Calculated properties

| Compound | Functional | Remark | Bond dissociation energy (BDE) at 0 K [eV] |
|---|---|---|---|
| dissociation of TeOF3 into TeF3 and O in the gas phase | r²SCAN-D4//ωB97X-D3(BJ) | not checked against measurements | 3.14 |
| the gas-phase dissociation Si(CF3)F2 → Si(CF3)F + F | PBE0-D3(BJ)//ωB97X-D3(BJ) | not checked against measurements | 5.05 |